Simulation summary

formula & symmetry & system & lab value & functional & remark & result \\
\hline
Hf5Si3 & P63/mcm & In substituting for Hf (15-fold site), 1 in 20 & - & r2SCAN & - & electronic density of states near the Fermi level (within about 0.4 eV) 0.474 states/eV per atom \\
NaLi5Te2F2 & I4/mmm & - & - & PET-MAD-S 1.6 (machine-learned potential) & - & formation enthalpy -1.90 eV/atom \\
HgCd$_{6}$Te$_{7}$ & R3m & neutral cadmium on the tellurium site (site 2 of 7), 42-site supercell, all Δμ = 0 relative to the elemental phases & - & r2SCAN+D4 & doubtful: it includes the strain energy of another functional's geometry & energy of formation 3.38 eV \\
Sr$_{5}$N$_{2}$S$_{2}$ (110) surface & C2/m & film thickness 13.4 Å & - & r2SCAN & - & valence band maximum below the vacuum level 3.15 eV \\
SnGe$_{7}$Se$_{7}$Te & Pm & neutral germanium on the selenium site (site 2 of 7), 32-site supercell, all Δμ = 0 relative to the elemental phases & - & r2SCAN+rVV10 & - & energy of formation 2.18 eV \\
Nb$_{3}$Ti$_{3}$GeSi$_{2}$ (10$\bar{1}$0) surface & P$\bar{6}$2m & film thickness 5.9 Å & - & HSE06 & - & work function 3.92 eV \\
Ni$_{4}$Rh (110) surface & I4/m & film thickness 4.0 Å & - & SevenNet-0 (machine-learned potential) & - & surface energy γ 2.33 J/m2 \\
CuCd$_{2}$P$_{2}$O$_{8}$ (001) surface & P$\bar{1}$ & film thickness 13.0 Å & - & SevenNet-l3i5 (machine-learned potential) & - & surface energy γ 0.32 J/m2 \\
Al$_{3}$Ga$_{2}$As$_{4}$Sb & Imm2 & neutral aluminum vacancy (site 1 of 3), 30-site supercell, all Δμ = 0 relative to the elemental phases & - & r2SCAN+SOC & doubtful: it includes the strain energy of another functional's geometry & energy of formation 4.28 eV \\
zinc-blende beryllium polonide & - & - & a = 5.838 Å (zincblende, 298 K), density = 7.3 g/cm³ (sphalerite) & HSE06 & - & unit-cell edge length a 5.838 Å; mass per unit volume 7.278 g/cm³; nearest-neighbor distance averaged over all atoms 2.528 Å; closest atom–atom distance 2.528 Å \\
Ga$_{4}$InNAs$_{4}$ (11$\bar{2}$0) surface & R3m & film thickness 5.9 Å & - & r2SCAN & - & calculated E$_{g}$^dir 0.868 eV \\
ZrLa$_{2}$CaO$_{6}$ & R3 & cerium substituting for lanthanum (site 2 of 2), 1/6 substitution & - & HSE06 & doubtful: it includes the strain energy of another functional's geometry & ΔE$_{sub}$ -0.71 eV \\